Computed values

1. ZrAu2 in I4/mmm: GGA-PBE DOS near E_F (about ±0.2 eV) 0.587 states/eV per atom, mean magnitude of the group velocity on the Fermi surface 2.383 10⁵ m/s